First-principles data

| Crystal | Symmetry | System | Method | Remark | Result |
|---|---|---|---|---|---|
| PtAl | P213, No. 198 | free-standing (100) nanofilm (thickness 1.22 nm), 10 atomic layers, Al/Pt termination on both surfaces, each cut 0.92 Å above the next Al/Pt layer, ordered F adlayer on the top surface at 4.2 atoms/nm², T = 300 K, transport along the higher-conductance in-plane <100> direction | r2SCAN | not checked against measurements | width-normalized ballistic conductance 4.22 G₀/nm; Sharvin conductance per unit cross section GSh/A 0.268 ×10¹⁵ S/m²; ballistic conductance per area normalized to the bulk value 1.32; conductivity normalised by its bulk value at the same constant τ 1.19; G_bal/G_bal,clean along the same crystal direction 0.859 |
| Os2Al3 | I4/mmm | free-standing 0.22 nm thick (110) film, 1 atomic layer, 300 K, current along [1-1-1] | PBEsol on rescaled r²SCAN geometries | not checked against measurements | width-normalized ballistic conductance 2.46 G₀/nm; Sharvin conductance per unit cross section GSh/A 0.868 ×10¹⁵ S/m²; ballistic conductance per area normalized to the bulk value 2.80; conductivity normalised by its bulk value at the same constant τ 3.24; majority-spin fraction of the ballistic conductance 53 % |
| zirconium disilicide | Cmcm, No. 63 | free-standing (110) nanofilm (thickness 0.48 nm), atomic layers: 8, termination: Si on both faces, as-cut spacing to next Si layer: 0.37 Å, temperature: 300 K, transport direction: [001] | PBEsol + non-self-consistent spin-orbit coupling on rescaled r²SCAN geometries | not checked against measurements; partly reconstructed from the ideal cut | ballistic Landauer conductance per unit width at μ − EF = -0.2 eV 2.70 G₀/nm; ballistic Landauer conductance per unit width at μ − EF = -0.1 eV 3.02 G₀/nm; ballistic Landauer conductance per unit width at μ − EF = +0.1 eV 3.43 G₀/nm; ballistic Landauer conductance per unit width at μ − EF = +0.2 eV 3.16 G₀/nm |
| platinum silicide | Pnma, No. 62 | free-standing (010) nanofilm (thickness 1.45 nm), at 300 K, for charge transport in the [001] direction in a slab of 8 atomic planes | PBEsol on rescaled r²SCAN geometries | not checked against measurements | ballistic Landauer conductance per unit width at μ − EF = -0.2 eV 5.43 G₀/nm; ballistic Landauer conductance per unit width at μ − EF = -0.1 eV 5.80 G₀/nm; ballistic Landauer conductance per unit width at μ − EF = +0.1 eV 6.07 G₀/nm; ballistic Landauer conductance per unit width at μ − EF = +0.2 eV 5.85 G₀/nm |
| cobalt | P63/mmc, No. 194 | free-standing (10-10) nanofilm (thickness 1.7 nm), 16 atomic layers, both surfaces Co-terminated and cleaved 0.71 Å above the next layer, T = 300 K, transport along [1-210] | r²SCAN on rescaled PBEsol geometries | not checked against measurements | width-normalized ballistic conductance 24.9 G₀/nm; Sharvin conductance per unit cross section GSh/A 1.12 ×10¹⁵ S/m²; ballistic conductance per area normalized to the bulk value 1.06; conductivity normalised by its bulk value at the same constant τ 1.04; majority-spin fraction of the ballistic conductance 51 % |
| niobium phosphide | I41md, No. 109 | free-standing (100) nanofilm (thickness 0.67 nm), thickness: 4 atomic layers, top-side adsorbate: ordered O at 2.6 atoms/nm², temperature: 300 K, transport direction: [010] | PBEsol + non-self-consistent spin-orbit coupling on rescaled r²SCAN geometries | not checked against measurements; functionals differ widely on its moments | ballistic Landauer conductance per unit width at μ − EF = -0.2 eV 3.32 G₀/nm; ballistic Landauer conductance per unit width at μ − EF = -0.1 eV 2.67 G₀/nm; ballistic Landauer conductance per unit width at μ − EF = +0.1 eV 2.86 G₀/nm; ballistic Landauer conductance per unit width at μ − EF = +0.2 eV 3.13 G₀/nm |
| purple gold | Fm-3m, No. 225 | free-standing (100) nanofilm (thickness 1.7 nm), 11 atomic layers, Al-terminated on both sides, T = 300 K, transport along [011] | PBEsol + non-self-consistent spin-orbit coupling on rescaled r²SCAN geometries | not checked against measurements | width-normalized ballistic conductance 13.7 G₀/nm; Sharvin conductance per unit cross section GSh/A 0.626 ×10¹⁵ S/m²; ballistic conductance per area normalized to the bulk value 0.941; conductivity normalised by its bulk value at the same constant τ 0.684 |